At the rev-vdW-DF2 level, a Zn-on-Ni substitution (ZnNi) in NiCoSi2 [Pmn21] (doped with 25% zinc) shows an electronic DOS in a window of about ±0.4 eV centered on the Fermi energy of 0.332 states/eV per atom.
At the DFT (PBE) level, GeC3 [P-4m2] shows a volume per atom of 8.7 Å³ per atom.
At the DFT (PBEsol) level, the (11-20) surface of CdHgBe2S4 [P3m1] (9.3 Å film) shows a mean NN distance of 2.214 angstrom, a slab thickness between the outermost nuclei of 8.598 angstrom and a shortest interatomic distance d_min of 1.993 angstrom.
At the SevenNet-l3i5 (machine-learned potential) level, B20 BeAu(001) (d_slab = 9.3 Å) shows a γ_surf of 0.83 J/m2.